Simulation summary

## Cu$_2$Mn$_2$AsPb (P4mm)
PW91 results
remark: doubtful: it includes the strain energy of another functional's geometry
ΔE$_f$: 0.21 eV/atom

## TaSiC2 (P3m1), P3m1 order with 38% unlike pairs
PBE results
ΔE$_f$: 0.04 eV/atom

## Hf$_2$PdPtGeSi (Pmm2)
PBE results
ΔE$_f$: -0.86 eV/atom

## Pb2SnTiO6 (P4/mmm)
PBE results
remark: doubtful: it includes the strain energy of another functional's geometry
ΔE$_f$: -1.74 eV/atom

## PbSnHfZrO$_6$ (F$\bar{4}$3m)
SevenNet-0 (machine-learned potential) results
ΔE$_f$: -2.44 eV/atom

## InBeN (P2$_1$/c)
PBE+D4 results
remark: doubtful: it includes the strain energy of another functional's geometry
ΔE$_f$: -0.44 eV/atom

## ZrTaTi$_2$Si$_4$ (Cmmm)
PET-OMAD-S (machine-learned potential) results
ΔE$_f$: -0.53 eV/atom

## PbCdS2 (P4/mmm)
LAK results
ΔE$_f$: -0.72 eV/atom

## ZrMoTe4 (P-6m2)
rev-vdW-DF2 results
ΔE$_f$: -0.46 eV/atom

## AgIn$_3$As$_2$Se$_2$ (P$\bar{4}$m2)
r2SCAN results
ΔE$_f$: -0.46 eV/atom

## CaAgNiP2 (I-4m2)
PBE results
remark: doubtful: it includes the strain energy of another functional's geometry
ΔE$_f$: -0.51 eV/atom

## ZrTi$_3$Si$_2$Ge$_2$ (Pm)
PBE results
remark: doubtful: it includes the strain energy of another functional's geometry
ΔE$_f$: -0.69 eV/atom

## Ru2B3 (P63/mmc)
PET-OMat-S (machine-learned potential) results
ΔE$_f$: -0.30 eV/atom

## Y$_2$ScAlN$_4$ (I4/mmm)
SevenNet-l3i5 (machine-learned potential) results
ΔE$_f$: -1.39 eV/atom

## Cr$_2$AlB$_2$ MAB phase
PBE results
ΔE$_f$: -0.47 eV/atom

## MnNi2Sb (P42/mmc)
PET-OMat-S (machine-learned potential) results
remark: not the ground state
ΔE$_f$: 0.00 eV/atom

## WNbSiGe (Pmm2)
MS2 results
ΔE$_f$: -0.08 eV/atom

## hexagonal cadmium telluride
PBEsol results
ΔE$_f$: -0.38 eV/atom
observed: CdTe (F-43m): formation enthalpy = -92 kJ/mol, or -0.477 eV/atom (298 K)

## Cd7S2Se5 (R-3m)
PBE results
ΔE$_f$: -0.48 eV/atom

## MoAg (Cmmm)
SCAN results
ΔE$_f$: 0.55 eV/atom

## ordered Mg$_{0.5}$Cd$_{0.5}$O (R$\bar{3}$m)
LAK results
remark: doubtful: it includes the strain energy of another functional's geometry
ΔE$_f$: -2.12 eV/atom

## Hf2CN (C2/m), C2/m order
SevenNet-l3i5 (machine-learned potential) results
ΔE$_f$: -1.45 eV/atom

## cubic barium sulfate
r2SCAN results
remark: doubtful: it includes the strain energy of another functional's geometry
ΔE$_f$: -2.33 eV/atom
observed: BaSO4 (barite, Pnma): formation enthalpy = -1473 kJ/mol (298 K)

## Sc$_2$MnGeTe$_5$ (P3m1)
PBEsol results
remark: doubtful: it includes the strain energy of another functional's geometry
ΔE$_f$: -0.67 eV/atom

## Fe2Ni (I4/mmm)
PBEsol results
ΔE$_f$: 0.00 eV/atom

## Al$_2$MnCu (P4/mmm)
PET-OMat-S (machine-learned potential) results
ΔE$_f$: -0.27 eV/atom

## ZrFe$_6$Si$_6$ (P6/mmm)
PBEsol results
remark: not the ground state; doubtful: it includes the strain energy of another functional's geometry
ΔE$_f$: -0.60 eV/atom

## TiSi$_3$O$_8$ (C2/m)
r2SCAN results
remark: doubtful: it includes the strain energy of another functional's geometry
ΔE$_f$: -2.95 eV/atom

## SrNbSbS$_6$ (P312)
PBEsol results
ΔE$_f$: -0.96 eV/atom

## Zr$_2$VRu$_3$Si$_3$ (Amm2)
PBEsol results
ΔE$_f$: -0.82 eV/atom

## ordered In$_{0.75}$Ga$_{0.25}$P (I$\bar{4}$3m)
LDA results
ΔE$_f$: 0.14 eV/atom

## rhombohedral LaGaO3 (R-3c), started as R3c
r2SCAN results
remark: doubtful: it includes the strain energy of another functional's geometry
ΔE$_f$: -3.01 eV/atom